Computed values

underdense amorphous InGaZnO4 of density 4.75 g/cm³, O atom (bonded to 2 Ga and 1 Zn at 1.83 to 2.03 Å), undefected host, quenched structure no. 2 / HSE06 on r²SCAN geometries (remark: such values missed their lab check; a learned potential made the glass) / ¹⁷O QCC (C_Q) 5.62 MHz